Computed values

| compound | case | functional | remark | activation barrier relative to the adsorbed reactants [eV] | barrier height relative to the separated reactants [eV] | reverse activation energy [eV] |
|---|---|---|---|---|---|---|
| Si(100)-(2×1):F with one F per dimer atom | etch step (*Si)2(*SiF)SiF + H2O(g) → (*Si)2SiF(OH) + *SiHF (H2O breaking the Si-Si dimer bond), 1.18 nm² cell | RPBE//r2SCAN+rVV10 | r2SCAN+rVV10 missed its lab check on barriers | 1.17 | 1.16 | 1.67 |
| α-quartz SiO2(0001) with 9.7 geminal silanols per nm² | etch step (*O)2SiF2 + CF2(g) → (*O)SiF2-CF2-*O (CF2 inserting into the Si-O back bond), 1.44 nm² cell | r2SCAN+rVV10 | this method missed its lab check on barriers; a higher saddle may lie on the way | 1.09 | 0.58 | 1.00 |